{"compound": "RhNiMn2", "space_group": "P4/mmm", "method": "DFT-r2SCAN", "largest local moment [μ_B]": 3.77, "μ0M [T]": 1.99, "modulus of the electron spin polarization P(EF) [%]": 71, "energy advantage of parallel spin alignment over the best alternative arrangement [meV per magnetic atom]": 21}